DFT results

r2SCAN+D4 gives the (01-18) face of PtSeS [R3m] (remark: may be polar) a surface energy σ of 0.75 J/m².
r²SCAN gives the (211) face of Re2BeB2 [P4/mbm] a surface energy σ of 2.93 J/m².
r²SCAN gives the (012) surface of Ta2Nb4PtAl [Pmmm] a surface energy σ of 2.44 J/m².
r²SCAN predicts that the (310) face of YMnCo4 [I-4m2] has a surface energy σ of 2.05 J/m².